DFT results

- rutile TiO₂ with 2 Ti replaced by Ce in a supercell of 8 formula units, one quasi-random cell, stress-free, space group P1, the ideal rutile cell's axes a ≤ b, single domain at 0 K and fixed strain: GGA-PBEsol (remark: the same calculation in r2SCAN+rVV10 missed its lab check; the rutile cell is partly reconstructed; the cell is polar, so this may be a frozen ferroelectric's response; undoped rutile TiO2 comes out much too soft) Tr(ε_static)/3 64.2, zero-frequency relative permittivity along a 71.5, static dielectric tensor component ε_bb 61.5, zero-frequency relative permittivity for E ∥ c 59.7
- monoclinic (P21/c) Hf0.5Zr0.5O2 with Sn on 12.5% of the cation sites, stress-free, one quasi-random Hf14Zr14Sn4O64 cell: r²SCAN+rVV10 mean static relative permittivity at constant strain 18.2, smallest principal static relative permittivity, strain-clamped 15.0, middle eigenvalue of the static dielectric tensor at fixed strain 18.8, highest principal static k value at fixed strain 20.7
- monoclinic (P21/c) ZrO2 with Mg on 6.25% of the cation sites and compensating vacancies on 3.12% of the O sites, clamped to the polar phase's (001) plane at -2% biaxial strain, in its own lowest orientation, one quasi-random Zr30Mg2O62 cell: r2SCAN meta-GGA (remark: not checked against measurements) mean static relative permittivity at constant strain 18.3, zero-frequency out-of-plane permittivity, strain-clamped, with the long axis along the film normal and an in-plane twofold axis 16.2, ⟨ε_∞⟩ 4.72, smallest principal static relative permittivity, strain-clamped 16.1, middle eigenvalue of the static dielectric tensor at fixed strain 19.3, highest principal static k value at fixed strain 19.6
- polar orthorhombic (Pca21) HfO2 with Gd on 6.25% of the cation sites and compensating vacancies on 1.56% of the O sites, (111) film at -3% biaxial strain, one quasi-random Hf30Gd2O63 cell: r²SCAN+rVV10 (remark: not checked against measurements) mean static relative permittivity at constant strain 20.5, out-of-plane static dielectric constant at fixed strain 22.0, ⟨ε_∞⟩ 4.71, κ along the long axis a (static, fixed strain) 17.9, constant-strain static dielectric constant, b-axis component 21.1, static dielectric tensor component ε_33 at fixed strain, with 3 along the polar axis c 22.5
- polar orthorhombic (Pca21) Hf0.5Zr0.5O2 with Mg on 3.12% of the cation sites and compensating vacancies on 1.56% of the O sites, (001) film at -2% biaxial strain, one quasi-random Zr16Hf15MgO63 cell: DFT-LDA (remark: not checked against measurements) mean static relative permittivity at constant strain 21.9, out-of-plane static dielectric constant at fixed strain 24.2, ⟨ε_∞⟩ 5.27, κ along the long axis a (static, fixed strain) 18.8, constant-strain static dielectric constant, b-axis component 22.7, static dielectric tensor component ε_33 at fixed strain, with 3 along the polar axis c 24.2
- coherent, periodic (001) multilayer of perovskite-phase SrTiO₃ and LaAlO₃, 1 and 1 cation planes in turn, stress-free, space group P4bm, pseudocubic axes a ≤ b, single domain at 0 K and fixed strain: DFT-LDA (remark: the same calculation in r2SCAN+rVV10 missed its lab check; omits the quantum motion that keeps real SrTiO3 non-polar) Tr(ε_static)/3 49.3, total (electronic + ionic) out-of-plane dielectric constant 26.0, zero-frequency relative permittivity along a 61.0, static dielectric tensor component ε_bb 61.0, zero-frequency relative permittivity for E ∥ c 26.0
- Pca2₁ HfO₂ with 12.5% Gd on cation sites, compensated by vacancies on 3.12% of O sites, (111) film, -2% biaxial strain, one Hf₂₈Gd₄O₆₂ SQS: DFT-LDA (remark: not checked against measurements) mean static relative permittivity at constant strain 21.2, out-of-plane static dielectric constant at fixed strain 22.2, ⟨ε_∞⟩ 5.04, κ along the long axis a (static, fixed strain) 19.0, constant-strain static dielectric constant, b-axis component 22.2, static dielectric tensor component ε_33 at fixed strain, with 3 along the polar axis c 22.4
- rutile TiO2 with 2 Al for Ti and 1 O vacancy in 8 formula units, lowest arrangement found, (110) film strained 50% of the way to the lattice of RuO2, space group Cm, the ideal rutile cell's axes a ≤ b, single domain at 0 K and fixed strain: r²SCAN+rVV10 with PBEsol's Born charges and ε∞ (remark: this method missed its lab check; undoped rutile TiO2 comes out much too soft) Tr(ε_static)/3 50.9, static out-of-plane permittivity 31.6, zero-frequency relative permittivity along a 31.1, static dielectric tensor component ε_bb 31.1, zero-frequency relative permittivity for E ∥ c 90.5
- Ge-doped polar orthorhombic (Pca2_1) ZrO₂ with Ge on 3.12% of the cation sites and uncompensated vacancies on 1.56% of the O sites, fully relaxed Zr₃₁GeO₆₃ supercell, one special quasi-random structure: HSE06 hybrid DFT (remark: not checked against measurements) mean static relative permittivity at constant strain 25.0, ⟨ε_∞⟩ 4.71, κ along the long axis a (static, fixed strain) 21.9, constant-strain static dielectric constant, b-axis component 26.2, static dielectric tensor component ε_33 at fixed strain, with 3 along the polar axis c 26.9
- perovskite SrTiO3 with 7 Hf for Ti in 8 formula units, one quasi-random cell, stress-free, space group P-1, pseudocubic axes a ≤ b ≤ c, single domain at 0 K and fixed strain: GGA-PBEsol (remark: the same calculation in r2SCAN+rVV10 missed its lab check; omits the quantum motion that keeps real SrTiO3 non-polar) Tr(ε_static)/3 50.1, zero-frequency relative permittivity along a 50.7, static dielectric tensor component ε_bb 52.2, zero-frequency relative permittivity for E ∥ c 47.4
- Pca21-phase Hf₀.₅Zr₀.₅O₂ doped with 3.12% Al and 3.12% Sc (cation-site basis) and containing 1.56% compensating O vacancies (O-site basis), fully relaxed Hf₁₅Zr₁₅AlScO₆₃ supercell, one special quasi-random structure: GGA-PBEsol mean static relative permittivity at constant strain 24.4, κ along the long axis a (static, fixed strain) 20.6, constant-strain static dielectric constant, b-axis component 26.3, static dielectric tensor component ε_33 at fixed strain, with 3 along the polar axis c 26.4
- Pca2_1 HfO₂:Ce (6.25% of cation sites) with the dopants placed in successive adjacent cation planes perpendicular to the polar phase's c axis, no applied stress or strain, modeled with a Hf₃₀Ce₂O₆₄ cell: DFT-LDA mean static relative permittivity at constant strain 22.5, κ along the long axis a (static, fixed strain) 20.1, constant-strain static dielectric constant, b-axis component 24.5, static dielectric tensor component ε_33 at fixed strain, with 3 along the polar axis c 22.9